DFT results

compound; space group; functional; result; experimental value
ZrB₆; Pm-3m; r2SCAN; "mass per unit volume 3.86 g/cm^3; E_coh per atom 6.19 eV per atom"; -
AuNa₂Sb; Cmcm; r²SCAN+rVV10; "mass per unit volume 6.03 g/cm^3; energy relative to competing phases -45 meV/atom; E_coh per atom 2.73 eV per atom"; -
Cu8Mg16In7TaSe32; P1; r²SCAN+rVV10; "mass per unit volume 4.56 g/cm^3; energy relative to competing phases 84 meV/atom; E_coh per atom 3.67 eV per atom"; -
BiNdO₂Cl₂; P4/nmm; r²SCAN+rVV10; "mass per unit volume 6.86 g/cm^3; energy relative to competing phases 25 meV/atom"; -
SrCa2WN4; Pbca; r2SCAN; "mass per unit volume 5.08 g/cm^3; energy relative to competing phases -7 meV/atom; E_coh per atom 5.39 eV per atom"; -
Mo₄Ti₃RhCu₂₄Se₃₂; I-42m; r2SCAN; "mass per unit volume 5.50 g/cm^3; energy relative to competing phases 23 meV/atom; E_coh per atom 3.85 eV per atom; total DOS at the Fermi energy 0.23 per eV per atom"; -
Hf₂BN; Cmcm; r²SCAN+rVV10; "mass per unit volume 13.01 g/cm^3; energy relative to competing phases 62 meV/atom; E_coh per atom 7.52 eV per atom; total DOS at the Fermi energy 0.24 per eV per atom"; -
Ga3AlO6; P-1; r²SCAN+rVV10; "mass per unit volume 5.47 g/cm^3; energy relative to competing phases 4 meV/atom; E_coh per atom 5.44 eV per atom"; -
Bi12MnIn3O28; P1; r2SCAN; "mass per unit volume 8.79 g/cm^3; energy relative to competing phases 55 meV/atom; E_coh per atom 3.97 eV per atom"; -
Ti6Ga2O; Fm-3m; r2SCAN; "mass per unit volume 5.55 g/cm^3; energy relative to competing phases 27 meV/atom; E_coh per atom 5.02 eV per atom"; -
Ta2C; R-3m; r2SCAN; "mass per unit volume 14.87 g/cm^3; E_coh per atom 8.37 eV per atom; total DOS at the Fermi energy 0.602 per eV per atom"; "Ta2C (P-3m1): density 15.1 g/cm³ (298 K); Ta2C (hexagonal): cohesive energy 8.58 eV per atom (atomization energy from thermochemical data at 298 K)"
IrZrP; Pnma; r2SCAN; "mass per unit volume 11.32 g/cm^3; energy relative to competing phases -65 meV/atom; E_coh per atom 6.66 eV per atom; total DOS at the Fermi energy 0.13 per eV per atom"; -